Simulation summary

| Formula | Symmetry | Case | Method | Remark | Result |
|---|---|---|---|---|---|
| hydroxylated wurtzite ZnO(0001), with 5.6 bridging OH per nm² | - | etch step *Zn + *OH + HF(g) → *Zn-F + H2O(g) (HF turning OH into H2O), 1.08 nm² cell | r2SCAN+rVV10 | the polar slab has an unscreened field; the saddle covers only a later part of the step | ΔZPE from the path's initial state to the transition state -0.04 eV; ZPE correction to E_TS (referenced to separated reactants) 0.13 eV |
| gaseous PtBr(CO) | - | name: bromo(carbonyl)platinum | ωB97M-V//ωB97X-D3(BJ) | not checked against measurements; unsure, as CCSD(T) disagrees | VDE (anion) 3.52 eV |
| layered hexagonal (held flat) AlN | - | clamped to the wurtzite phase's (0001) plane at 0% biaxial strain | RPA@r2SCAN on r2SCAN+rVV10 geometries | not checked against measurements | energy relative to the wz film 435.8 meV per formula unit |
| Σ43 (761)[-111] symmetric tilt grain boundary in bcc Ta | - | - | GGA-PBEsol | not checked against measurements; may depend on the cell's size | work of separation, W_sep 4.50 J/m^2 |
| AlF2* → AlF* + F* on Ir(111) | - | - | r2SCAN+rVV10//rev-vdW-DF2 | this method puts whole depositions too far uphill | reaction energy with each species adsorbed separately 1.10 eV |
| amorphous In-Ga-Zn oxide (In:Ga:Zn = 4:1:1) | - | O atom (bonded to 2 In and 1 Ga; 3.91 Å from the defect) at an O vacancy holding two H (charge +2; as one H on metal and a hydroxyl; the missing O was bonded to 4 In; nearest metals In at 2.1 Å, In at 2.2 Å, In at 2.3 Å, In at 2.7 Å and In at 3.6 Å) | LAK on r2SCAN geometries | such values missed their lab check; a learned potential made the glass; includes a lasting rearrangement of the glass | ¹⁷O quadrupole coupling C_Q (eQV_zz/h) 3.47 MHz |
| β-Ga2O3 | C2/m | C on O's site next to N on O's site, charge 0, spin 1/2, on the O site with 3 Ga at a mean 1.87 Å and the O site with 3 Ga at a mean 1.87 Å, about Cs symmetry, nucleus: Ga with 5 O at 1.94 to 2.10 Å and 1 N at 2.06 Å, 2.94 Å from the atom with the most spin | PBEsol on HSE06 geometries | this charge is never the stable one | C_Q(⁶⁹Ga) 13.4 MHz; ∫(ρ↑ − ρ↓) dV over the atom's Voronoi cell 0.000 electrons |
| orthorhombic palladium monosilicide | - | r2SCAN structure, axes b < a < c | r2SCAN+SOC + Boltzmann transport with a constant mean free path | the same calculation in r2SCAN missed its lab check | 295 K Hall concentration (unsigned, from the mean Hall coefficient) 6.60 ×10²² cm⁻³; ratio of Hall mobility to mean free path (in nm) at 295 K 0.683 cm2/V·s |
| bare Mo(110) | - | MoCl5 adsorbed on a full inhibitor layer of pinacolborane (bound by HBpin → BC6H12O2* + ½ H2; 2.6 per nm²), 1.54 nm² cell, gas at 10 Pa | transition-state theory on rev-vdW-DF2//r2SCAN+rVV10 | not checked against measurements; each molecule is taken to wait as the bound ion; the adsorbed precursor is ionized, so this holds only at about one per cell; with estimated vibrations | log10 of the equilibrium site occupancy (fraction of sites) by the intact molecule at 400 °C, neglecting reactions -0.5 |
| O-site Cl dopant in amorphous InGaZnO (In/Ga/Zn = 3/2/1) | - | mean over sites | HSE06 (relaxed in HSE06) | a learned potential made the glass; not checked against measurements | energy of reaction of ½Cl2 with the oxygen vacancy of charge 0 to give a filled site of charge +1 (Fermi level at the bottom of the conduction band, negative if energetically favourable) -1.81 eV; energy of reaction of ½Cl2 with the oxygen vacancy of charge +2 to give a filled site of charge +1 (Fermi level at the bottom of the conduction band, negative if energetically favourable) -1.75 eV |
| gas-phase reaction Mg(OtBu)2 → Mg(OH)(OtBu) + Me2C=CH2 | - | - | ωB97M-V//PBE0-D3(BJ) | not checked against measurements | enthalpy change of the reaction at 298 K 59.0 kJ mol⁻¹; Gibbs free energy of reaction at 298 K and 1 bar 4 kJ mol⁻¹; Gibbs free energy of reaction at 500 K and 1 bar -36 kJ mol⁻¹; Gibbs free energy of reaction at 700 K and 1 bar -76 kJ mol⁻¹ |
| amorphous Al2O3 | - | one Ar atom, at one cell's lowest site, centred 2.37 Å from the nearest atom of the undisturbed glass, closest contact Ar to Al 2.71 Å, at rest | r2SCAN+rVV10 | a learned potential made the glass | ω_harm of the guest (highest mode, fixed host) 200 cm-1; 2nd highest harmonic vibrational wavenumber of the guest in the rigid glass 180 cm-1; guest harm. vib. freq. (3rd highest, glass fixed) 130 cm-1 |
| gas-phase dissociative electron attachment e⁻ + Ta(NtBu)(NEt2)2 → Ta(NtBu)(NEt2) + NEt2⁻ | - | - | PBE0-D3(BJ)//ωB97X-D3(BJ) | not checked against measurements | thermodynamic energy threshold E_thr at 0 K 3.35 eV |
| the gas-phase reaction HfF4(C2H4) → HfF4 + C2H4 | - | - | a collision-limit estimate on PBE0-D3(BJ) | not checked against measurements; at the collision or kT/h limit | log10 k_∞ (s⁻¹), upper bound, 200 °C 13.0 |
| AlN (wurtzite), Ca content 12.5% and Si content 12.5% of cation sites | - | stress-free, one quasi-random Al36Ca6Si6N48 cell | r2SCAN+rVV10 | - | average Born effective charge of Al perpendicular to the c axis 2.58 e; mean Z*_∥(Al), parallel to c 2.70 e; average Born effective charge of Si perpendicular to the c axis 3.10 e; mean Z*_∥(Si), parallel to c 3.16 e; average Born effective charge of Ca perpendicular to the c axis 2.15 e; mean Z*_∥(Ca), parallel to c 2.15 e |
| bare Mo(110) versus amorphous SiO2 with 4.1 F per nm² | - | initial uptake of MoCl5 after the inhibitor (dimethylamino)trimethylsilane (100 Pa; a full layer wherever it stays), precursor at 10 Pa | transition-state theory on rev-vdW-DF2//r2SCAN+rVV10 (no better than guessing on published processes) | this method missed its lab check on sticking probabilities; first steps on ideal surfaces, not a film's selectivity; one patch of a glass that a learned potential made; the limits are for a further step that takes 1 s or no time; the slab has a lower form; this approach missed its lab check on selectivity; uptake on Mo(110) may be too high; uptake on fluorinated SiO2 is rough | lower limit of log10 of the uptake rate on Mo(110) over that on fluorinated SiO2 (250 °C) 11.5; lower limit of log10 of the uptake rate on Mo(110) over that on fluorinated SiO2 (400 °C) 10.1; lower limit of log10 of the uptake rate on Mo(110) over that on fluorinated SiO2 (550 °C) 9.1; upper limit of log10 of the uptake rate on Mo(110) over that on fluorinated SiO2 (250 °C) 15.2; upper limit of log10 of the uptake rate on Mo(110) over that on fluorinated SiO2 (400 °C) 15.8; upper limit of log10 of the uptake rate on Mo(110) over that on fluorinated SiO2 (550 °C) 16.2 |
| decomposition of adsorbed Rh(acac)3 to adsorbed Rh(acac)2 and adsorbed acetylacetonate on the rhodium (111) surface precovered with 5.1 hydrogen atoms per square nanometer | - | 1.57 nm² cell, acac: acetylacetonate | RPBE//rev-vdW-DF2 | DFT didn't follow the whole path; the reactant is unbound in this method, so this means little | activation energy (E_a) relative to the adsorbed reactant state 0.96 eV |
| Ni(CO)2(PF3)⁺ → Ni(CO)(PF3)⁺ + CO (gas phase) | - | - | ωB97M-V//ωB97X-D3(BJ) | not checked against measurements; far from the other functionals; the double hybrid and the other functionals disagree | E_diss at 0 K 0.96 eV |
| HCHO/a-SiO2 with 4.1 surface OH groups per nm² | - | coverage 0.69 per nm², reacted: its O on 1 Si, its C on 1 O, inserted into a surface bond, and in the surface 1 Si-O bond opened | r2SCAN+rVV10 | this method missed its lab check; one small patch, and a learned potential made the glass; the surface is metastable, as it has a lower form; other products may be lower | ΔE_ads, reactive, from the gas phase (exothermic < 0) -1.64 eV |
| gaseous Zr(NH2)2(NMe2) | - | name: diamido(dimethylamido)zirconium | ωB97M-V without VV10//ωB97X-D3(BJ) | - | μ_tot 0.30 D |
| polar orthorhombic (Pca21) HfO2 with Al on 3.12% of the cation sites and Ta on 3.12% of the cation sites | - | stress-free, one quasi-random Hf30AlTaO64 cell, uniform polarization reversal through the tetragonal structure | GGA-PBEsol | the same calculation in r2SCAN+rVV10 missed its lab check; the tetragonal structure is distorted; real films switch at far lower fields | theoretical intrinsic coercivity from the steepest slope of the polarization-reversal path, forward 16.5 MV/cm; ideal coercive field from the steepest point of the switching energy profile, backward 16.6 MV/cm |
| the 180° domain wall on (11-20) in wurtzite Al0.833Lu0.167N | - | the armchair inversion boundary, one random arrangement of 240 sites | LDA on r2SCAN+rVV10 geometries | not checked against measurements | σ_DW 267 mJ/m² |
| ordered Hf0.5Zr0.5O2 | P2_1 | gold dopant on a zirconium site (AuZr), an ordered alloy, in the growth that favours it most, with chemical potentials relative to the elements of 0 eV for Au and -9.04 eV for Zr | r2SCAN with HSE06 band edges | not checked against measurements | defect formation energy ΔH_D,q (q = +1, E_F = E_V) 2.17 eV; defect formation energy ΔH_D,q (q = 0, E_F = E_V) 3.52 eV; defect formation energy ΔH_D,q (q = -1, E_F = E_V) 5.13 eV; defect formation energy ΔH_D,q (q = -2, E_F = E_V) 8.08 eV; defect formation energy ΔH_D,q (q = -3, E_F = E_V) 11.48 eV; midgap formation energy 2.27 eV |
| diamond (carbon) | - | vacancy–hydrogen defect pair (V_C–H_i), charge -1, spin 1, about C3v symmetry | HSE | - | net spin magnetization summed over all C sites 1.91 electrons; net spin magnetization summed over all H sites 0.09 electrons |
| clean Si(001)-2×1 having a lone tin atom in the subsurface position just under the site | - | reaction SiH3CH3(g) → SiH2CH3* + H* (dissociative adsorption) at the two atoms of one dimer (bare Si and bare Si), 2.36 nm² cell | transition-state theory on rev-vdW-DF2//r2SCAN+rVV10 | r2SCAN+rVV10 missed its lab check on barriers | log₁₀ of the rate of crossing the barrier from the gas, per free site, in s⁻¹, at p = 1 Torr and T = 400 °C 2.6; log₁₀ of the rate of crossing the barrier from the gas, per free site, in s⁻¹, at p = 1 Torr and T = 600 °C 2.5; log₁₀ of the rate of crossing the barrier from the gas, per free site, in s⁻¹, at p = 1 Torr and T = 800 °C 2.4; log₁₀ of the rate of crossing the barrier from the gas, per free site, in s⁻¹, at p = 1 Torr and T = 1000 °C 2.4; log10 of the rate constant in s⁻¹ from the adsorbed state at 400 °C 9.6; log10 of the rate constant in s⁻¹ from the adsorbed state at 600 °C 10.2 |
| gaseous MoO2Cl(OMe) | - | name: chloro(methoxo)dioxomolybdenum | ωB97M-V without VV10//ωB97X-D3(BJ) | not checked against measurements | orientationally averaged static electronic polarizability 11.2 Å^3 |
| dissociative attachment of a free electron to RuOI2 (gas phase, products RuOI⁻ and I) | - | - | PBE0-D3(BJ)//ωB97X-D3(BJ) | not checked against measurements; a ground state's spin is unsure | thermodynamic energy threshold E_thr at 0 K -0.13 eV |
| hydroxyl-terminated monoclinic HfO2(-111) with 2.3 terminal and 2.3 bridged OH per nm² plus 2.3 coadsorbed H2O per nm² | - | band of the Hf-O stretch of OH bonded to Hf (3 modes per cell), 1.3 nm² cell | rev-vdW-DF2 | not checked against measurements; less sure, as it couples to atoms that were held | surface-normal component of the infrared intensity per cell 42 km/mol |
| gaseous Mo(CH3O)Cl4 | - | - | ωB97X-D3(BJ) | - | μ_tot 4.65 D |
| gaseous BMe3(NMe3) | - | name: trimethyl(trimethylamine)boron | ωB97X-D3(BJ) | - | Hirshfeld partial charge on boron 0.05 e; sum of Hirshfeld atomic charges within each CH3 ligand -0.15 e; Hirshfeld charge on the trimethylamine ligand 0.39 e |
| zinc blende GaN with Zn on 16.7% of the cation sites and Si on 16.7% of the cation sites | - | stress-free, one quasi-random Ga32Zn8Si8N48 cell | r²SCAN | not checked against measurements | a-axis lattice parameter 4.454 Å |
| SiCl2* → SiCl* + Cl* on the Ni/Si-terminated NiSi(010) surface (lattice parameters b < a < c) | - | - | RPBE//rev-vdW-DF2 | the surface itself rearranges | activation energy (E_a) relative to the adsorbed reactant state 0.43 eV; apparent activation barrier, referenced to the gas-phase reactant -1.48 eV |